DFT results

* ordered WS0.5Se1.5 (space group No. 156), neutral Se-on-S antisite (SeS) (site 2 of 2), 48-atom simulation cell, with respect to the elemental phases: vdW-DF2 (remark: doubtful: it includes the strain energy of another functional's geometry) energy of formation 0.83 eV
* Ca2RuRh3Si4 (space group P-4m2), neutral Ca vacancy, 30-atom cell, from the pure elements: MACE-MPA-0 (machine-learned potential) energy of formation 3.31 eV
* ScRh2NiB (space group No. 123), neutral missing Rh atom (VRh), 30-atom simulation cell, with respect to the elemental phases: HSE06 (remark: doubtful: it includes the strain energy of another functional's geometry) energy of formation 2.63 eV
* InTeI (space group No. 12), neutral missing In atom (VIn), 36-atom simulation cell, with respect to the elemental phases: r2SCAN+D3(BJ) energy of formation 2.92 eV
* LiBaInCl6 (space group P312), neutral H interstitial, 27-atom cell, from the pure elements: SCAN+rVV10 (remark: doubtful: it includes the strain energy of another functional's geometry) energy of formation 1.67 eV
* Pd9AuSn2 (space group No. 123), neutral Au-on-Sn antisite (AuSn), 24-atom simulation cell, with respect to the elemental phases: r²SCAN energy of formation 1.52 eV
* CsLiMgS2 (space group No. 12), neutral missing Mg atom (VMg), 30-atom simulation cell, with respect to the elemental phases: MACE-MPA-0 (machine-learned potential) energy of formation 4.40 eV
* BaSrPdAl (space group No. 160), neutral Ba-on-Sr antisite (BaSr), 28-atom simulation cell, with respect to the elemental phases: GGA-PBEsol energy of formation 0.04 eV